Computed values

Calculations on EuGa$_2$O(BO$_3$)$_2$ (space group C2) with r²SCAN yield a formation energy of -2.50 eV per atom.
With r2SCAN+U, we obtain for Bi$_2$ZnCrO$_6$ (space group Cm) a formation energy of -1.61 eV per atom.
With r2SCAN+rVV10, we obtain for PtPoBr2 (space group P21/m) a formation energy of -0.42 eV per atom.
With r²SCAN, we obtain for In$_5$Sb (space group Amm2) a formation energy of 0.00 eV per atom.
With r2SCAN+U+rVV10, we obtain for Co$_9$FeO$_{20}$ (space group P$\bar{1}$) a formation energy of -0.83 eV per atom.
With r2SCAN+rVV10, we obtain for BaPb$_2$SnS$_4$ (space group Imma) a formation energy of -1.03 eV per atom.
Calculations on Li$_7$Co$_5$O$_{12}$ (space group P$\bar{1}$) with r2SCAN+U yield a formation energy of -1.69 eV per atom.
Calculations on CaLaPd$_4$Ga$_2$ (space group P$\bar{6}$m2) with r²SCAN yield a formation energy of -0.81 eV per atom.
With r²SCAN, we obtain for Zr2BSe (space group R-3m) a formation energy of -1.20 eV per atom.
Calculations on Zr3Pd2In3 (space group P-62m) with r²SCAN yield a formation energy of -0.59 eV per atom.
With r²SCAN, we obtain for Zr$_2$NbIr (space group P4/mmm) a formation energy of -0.45 eV per atom.
With r2SCAN+rVV10, we obtain for TlTcHBr6 (space group P1) a formation energy of -0.57 eV per atom.
Calculations on TlSr$_2$YCu$_2$O$_7$ (space group Pmm2) with r²SCAN yield a formation energy of -2.11 eV per atom.
Calculations on Ag6Cu6Sb4TeSe12 (space group I-43m) with r2SCAN+rVV10 yield a formation energy of -0.11 eV per atom.
Calculations on ordered Ba$_{0.5}$Ca$_{0.5}$Se (space group P6$_3$/mmc) with r2SCAN+rVV10 yield a formation energy of -2.31 eV per atom.
Calculations on TlGaTeO$_6$ (space group P$\bar{3}$1c) with r²SCAN yield a formation energy of -1.31 eV per atom.
With r²SCAN, we obtain for TaNi12Si3 (space group P4/mmm) a formation energy of -0.40 eV per atom.
Calculations on Nb$_7$Ga$_3$ (space group C2/m) with r²SCAN yield a formation energy of -0.26 eV per atom.
With r²SCAN, we obtain for La$_2$Pt$_3$AlGe$_4$ (space group P$\bar{4}$m2) a formation energy of -0.97 eV per atom.
Calculations on LiPb$_2$BiO$_4$ (space group Pmmn) with r2SCAN+rVV10 yield a formation energy of -1.38 eV per atom.
Calculations on La3AsS2 (space group Immm) with r2SCAN+rVV10 yield a formation energy of -2.27 eV per atom.
Calculations on C$_{10}$H$_{12}$BrNO$_2$ (space group P2$_1$) with r2SCAN+rVV10 yield a formation energy of -0.22 eV per atom.
With r²SCAN, we obtain for Mn$_3$Ru (space group Immm) a formation energy of -0.14 eV per atom.
With r²SCAN, we obtain for La$_2$TiPt$_4$Ga$_3$ (space group P$\bar{4}$m2) a formation energy of -1.05 eV per atom.
Calculations on La$_3$TeS$_2$ (space group P$\bar{3}$m1) with r2SCAN+rVV10 yield a formation energy of -2.24 eV per atom.
With r2SCAN+rVV10, we obtain for MnTeBr (space group Pmmn) a formation energy of -0.71 eV per atom.
Calculations on BaIr$_2$Ge$_2$ (space group Fddd) with r²SCAN yield a formation energy of -0.66 eV per atom.
Calculations on CsRhTeO6 (space group P312) with r²SCAN yield a formation energy of -1.12 eV per atom.
Calculations on Sr$_2$Pd$_4$Bi$_3$ (space group Cmce) with r²SCAN yield a formation energy of -0.61 eV per atom.
Calculations on CaCu$_2$ (space group Imma) with r²SCAN yield a formation energy of -0.09 eV per atom.
Calculations on La$_2$YRh$_4$As$_3$ (space group P$\bar{4}$m2) with r²SCAN yield a formation energy of -1.08 eV per atom.
Calculations on SrNi$_6$Zn$_6$ (space group Immm) with r²SCAN yield a formation energy of -0.18 eV per atom.